Simulation summary

r2SCAN+D3(BJ)-ATM run on Mg8Al4Ta4SeN15 (space group P1) finished: largest local magnetic moment (spin contribution) = 0.301 μ_B
mTASK run on AgGaP2S6 (space group C2) finished: strong-absorption onset (α = 10 μm⁻¹) = 3.843 eV, reflectance (589 nm) = 18.77 %, n at 589 nm = 2.529, extinction coefficient κ (λ = 589 nm) = 0.001, n at 193 nm = 2.522, extinction coefficient κ (λ = 193 nm) = 1.183